{"compound": "In on Si's site near the interface of amorphous SiO2 on amorphous InGaZnO4 (model 2)", "system": "1.6 Å into the amorphous SiO2 from interface 1, at a site bonded to 4 O", "method": "HSE", "remark": "one site in one model; shallow levels aren't counted", "thermodynamically stable charge state for all Fermi levels in the gap of amorphous InGaZnO₄ [e]": -1}
{"compound": "amorphous Al2O3 on amorphous InGaZnO4", "system": "O atom (bonded to 1 Ga at 1.84 Å, 1 Zn at 2.04 Å and 1 In at 2.16 Å; 2.7 Å from the defect's centre; 1.7 Å into the amorphous InGaZnO4 from the interface) at an O vacancy (charge 0; 3.9 Å into the amorphous InGaZnO4 from the interface) in a stack", "method": "r²SCAN ΔSCF on HSE06 geometries", "remark": "atoms' shifts narrowly missed their lab check; one small model of the interface; includes a wider rearrangement of the stack", "O 1s binding energy shift relative to the average inside the defect-free amorphous InGaZnO₄ [eV]": 0.03}
{"compound": "c-In₂O₃", "system": "substitutional Ru on the In site (Ru_In), S6-symmetric In site, charge +2, 3 unpaired electrons, no free-carrier scattering, 1e20 defects/cm³", "method": "HSE06 (partly with r²SCAN force constants) + T-matrix and Boltzmann transport", "remark": "the same calculation in r2SCAN missed its lab check on dopants that give free carriers; the defect's scattering is probably a little low; leaves out scattering by the defect's spin or reorientation; the change in the bonds probably reaches beyond the atoms calculated", "mean defect-induced phonon scattering rate at 0.5 THz [ns⁻¹]": 0.017, "mean defect-induced phonon scattering rate at 1 THz [ns⁻¹]": 0.26, "mean defect-induced phonon scattering rate at 1.5 THz [ns⁻¹]": 1.4, "mean defect-induced phonon scattering rate at 2 THz [ns⁻¹]": 5.2, "mean defect-induced phonon scattering rate at 3 THz [ns⁻¹]": 47, "mean defect-induced phonon scattering rate at 4 THz [ns⁻¹]": 77}
{"compound": "corundum (Al₂O₃)", "system": "substitutional Ca on the Al site complexed with substitutional N on the O site (Ca_Al–N_O), charge -1, spin 1/2, about C1 symmetry, nucleus: O with 4 Al at 1.85 to 1.97 Å, 2.63 Å from the atom with the most spin", "method": "PBEsol on HSE06 geometries", "Fermi contact hyperfine coupling a_iso of ¹⁷O [MHz]": -9.09, "uniaxial hyperfine constant b of the oxygen-17 nucleus (A∥ = a + 2b) [MHz]": -5.12, "oxygen-17 quadrupole coupling constant (QCC) [MHz]": 2.07, "spin density integrated over the atom's Voronoi cell [electrons]": 0.030}
{"compound": "a-InGaZnO (In:Ga:Zn = 1:1:2)", "system": "O atom (bonded to 1 In and 3 Zn at 1.91 to 2.19 Å), defect-free, quenched sample 8", "method": "LAK on r²SCAN geometries", "remark": "such values missed their lab check; a learned potential made the glass", "C_Q(¹⁷O) [MHz]": 1.15}
{"compound": "W", "space_group": "Im-3m", "system": "ordered alloy with Zr on 1 of 16 W sites, neutral W15Zr cell of symmetry Pm-3m", "method": "GGA-PBEsol", "mean a-axis lattice parameter in terms of the host cell [angstrom]": 3.169}
{"compound": "clean wurtzite ZnO(10-10) surface", "system": "recoil ejection of O from the surface, kick 25° from the outward normal at a random open azimuth to the O atom, which has 3 O-Zn bonds to the surface and is outermost, 1.34 nm² cell at 0 K", "method": "PBEsol on r²SCAN geometries", "remark": "not checked against measurements", "vertical dissociation energy for removing a neutral oxygen atom at fixed geometry [eV]": 6.48}
{"compound": "amorphous In-Ga oxide (In:Ga = 1:1)", "system": "In atom (neighbours O at 2.13, 2.17, 2.25 and 2.34 Å; nearest metal Ga at 3.32 Å; 3.38 Å from the defect) with the most spin in its sphere at an O vacancy holding one H (charge 0; as H on metal; the missing O was bonded to 1 In and 2 Ga; nearest metals In at 2.1 Å, Ga at 2.1 Å, Ga at 2.2 Å, Ga at 3.1 Å and In at 3.4 Å)", "method": "HSE06 on r²SCAN geometries", "remark": "not checked against measurements; a learned potential made the glass; this method's Ga and In couplings were 30 to 70% too small in two measured radicals; the isotropic part lacks core polarization; this form is never the stable one in HSE06", "¹¹⁵In hyperfine tensor average (A_xx + A_yy + A_zz)/3 [MHz]": 6245, "¹¹⁵In hyperfine coupling tensor principal component (smallest in magnitude) [MHz]": 6154, "¹¹⁵In A-tensor principal value (middle by absolute value) [MHz]": 6161, "strongest principal hyperfine coupling to the indium-115 nucleus [MHz]": 6421}